Simulation summary

Li3AlMo2O6(AsO4)2 in P-1 was studied in r²SCAN+SOC, where its spin splitting of the valence band equals 0.00 meV, its valence-band spin-splitting coefficient α equals 0.00 eV Å, its CB spin splitting equals 0.00 meV and its conduction band spin splitting parameter α<sub>c</sub> equals 0.00 eV Å.

Within r²SCAN, Y<sub>4</sub>Ir<sub>3</sub>Ge in Pmm2 is found to have a mean atoms-in-molecules (AIM) charge on Y of 1.67 e, a mean atoms-in-molecules (AIM) charge on Ir of -1.84 e and a mean atoms-in-molecules (AIM) charge on Ge of -1.16 e.

Ba<sub>2</sub>AgZn<sub>3</sub>Al<sub>4</sub> in P-4m2 was studied in r²SCAN, where its mean Bader basin volume V<sub>Bader</sub> of Ba equals 26.5 Å3, its mean Bader basin volume V<sub>Bader</sub> of Ag equals 27.3 Å3, its mean Bader basin volume V<sub>Bader</sub> of Zn equals 24.3 Å3 and its mean Bader basin volume V<sub>Bader</sub> of Al equals 18.7 Å3.

Cu3GeS4 in I-42m was studied in r²SCAN, where its orbital-resolved DOS at E<sub>F</sub> for Cu 3d (eV⁻¹ per Cu atom) equals 0.72, its orbital-resolved DOS at E<sub>F</sub> for Ge 4s (eV⁻¹ per Ge atom) equals 0.010, its orbital-resolved DOS at E<sub>F</sub> for Ge 4p (eV⁻¹ per Ge atom) equals 0.041 and its orbital-resolved DOS at E<sub>F</sub> for S 3p (eV⁻¹ per S atom) equals 0.59.

FeB-type HfB in Pnma was studied in r²SCAN, where its mean atoms-in-molecules (AIM) charge on Hf equals 1.37 e and its mean atoms-in-molecules (AIM) charge on B equals -1.37 e.

Ca<sub>2</sub>Rh<sub>3</sub>IrAs<sub>4</sub> in P-4m2 was studied in r²SCAN, where its distance between the nearest rhodium and arsenic atoms equals 2.41 angstrom, its distance between the nearest iridium and arsenic atoms equals 2.51 angstrom and its distance between the nearest calcium and rhodium atoms equals 3.21 angstrom.

Within r²SCAN+rVV10, CuTe2Se2 in C2/c is found to have a selenium electric field gradient (V<sub>zz</sub>) of -22.7 ×10²¹ V/m² and a η of the EFG at Se of 0.70.

Li<sub>6</sub>OF<sub>4</sub> in Cmcm was studied in r²SCAN, where its valence-band separation E<sub>v1</sub> − E<sub>v2</sub> equals 0.00 eV.

Within r²SCAN, Ba<sub>2</sub>IrAu in P2<sub>1</sub>/m is found to have a G-modulus of 15.8 GPa, a Young's modulus E of 41.6 GPa, a Poisson's ratio σ of 0.32, a theoretical density of 8.46 g/cm3, a bulk modulus under hydrostatic loading of 35.1 GPa and an elastic anisotropy index Aᵁ of 0.96.

BaCaAl4O8 in P-31m was studied in r²SCAN, where its formation energy relative to the convex hull equals 0.0 meV atom⁻¹, its cohesive energy (E<sub>coh</sub>) equals 6.28 eV per atom and its theoretical density equals 3.84 g/cm3.

Within r²SCAN, Ca<sub>3</sub>AuSn<sub>3</sub> in C2/m is found to have an orbital-resolved DOS at E<sub>F</sub> for Ca 3d (eV⁻¹ per Ca atom) of 0.19, an orbital-resolved DOS at E<sub>F</sub> for Au 5d (eV⁻¹ per Au atom) of 0.077, an orbital-resolved DOS at E<sub>F</sub> for Sn 5s (eV⁻¹ per Sn atom) of 0.015 and an orbital-resolved DOS at E<sub>F</sub> for Sn 5p (eV⁻¹ per Sn atom) of 0.29.

MgPd<sub>6</sub>Ga<sub>5</sub> in Cmmm was studied in r²SCAN, where its ρλ product along the least favorable axis equals 10.5 ×10⁻¹⁶ Ω m².

Hf<sub>4</sub>C<sub>2</sub>AsP in P-6m2 was studied in r²SCAN, where its average interband contribution to Im(ε) in the 800–2500 nm range equals 8.4.

Within r²SCAN, MgTiAgAu in F-43m is found to have a mean Bader basin volume V<sub>Bader</sub> of Mg of 5.6 Å3, a mean Bader basin volume V<sub>Bader</sub> of Ti of 11.2 Å3, a mean Bader basin volume V<sub>Bader</sub> of Ag of 23.0 Å3 and a mean Bader basin volume V<sub>Bader</sub> of Au of 28.7 Å3.

ScTiAg in P4/nmm was studied in r²SCAN, where its average spin moment per Ti atom including induced moments equals 1.02 μB.

Within HSE06, LiFeSiO<sub>4</sub> in Pc is found to have a magnitude of the largest Fe magnetic moment within atomic spheres of 3.86 μB and a magnitude of the largest O magnetic moment within atomic spheres of 0.14 μB.

Within r²SCAN+rVV10, bismuth antimonide (BiSb) in Pmma is found to have an orbital-resolved DOS at E<sub>F</sub> for Bi 6s (eV⁻¹ per Bi atom) of 0.011, an orbital-resolved DOS at E<sub>F</sub> for Bi 6p (eV⁻¹ per Bi atom) of 0.084, an orbital-resolved DOS at E<sub>F</sub> for Sb 5s (eV⁻¹ per Sb atom) of 0.016 and an orbital-resolved DOS at E<sub>F</sub> for Sb 5p (eV⁻¹ per Sb atom) of 0.064.

Within r²SCAN, BaAgIn in C2/m is found to have a bulk modulus of 29 GPa.

Ba<sub>2</sub>AgZn in R3m was studied in r²SCAN+rVV10, where its barium 5p occupation number per atom equals 6.0, its band center ε_5p − E<sub>F</sub> of occupied Ba states equals -14.45 eV, its silver 4d occupation number per atom equals 9.9, its band center ε_4d − E<sub>F</sub> of occupied Ag states equals -5.13 eV, its zinc 3d occupation number per atom equals 10 and its band center ε_3d − E<sub>F</sub> of occupied Zn states equals -7.43 eV.

MgV2O2F6 in P1 was studied in r²SCAN+U, where its E<sub>f</sub> equals -3.04 eV per atom.

Within r²SCAN, HfNbMn<sub>2</sub> in P4/mmm is found to have a mean atoms-in-molecules (AIM) charge on Hf of 0.89 e, a mean atoms-in-molecules (AIM) charge on Nb of -0.07 e and a mean atoms-in-molecules (AIM) charge on Mn of -0.41 e.

GdTbAg2S4 in Cmm2 was studied in r²SCAN (remark: 4f levels left out), where its formation energy relative to the convex hull equals 0.0 meV atom⁻¹, its theoretical density equals 6.16 g/cm3 and its net magnetic moment excluding Tb 4f moments equals 0.00 μB per formula unit.

Sr<sub>2</sub>MgReO<sub>6</sub> in C2/m was studied in r²SCAN, where its rhenium 5d occupation number per atom equals 4.1, its band center ε_5d − E<sub>F</sub> of occupied Re states equals -6.50 eV, its oxygen 2p occupation number per atom equals 5.1 and its band center ε_2p − E<sub>F</sub> of occupied O states equals -4.65 eV.

ZrAl3-type MgPd<sub>3</sub> was studied in r²SCAN, where its bulk modulus equals 144 GPa.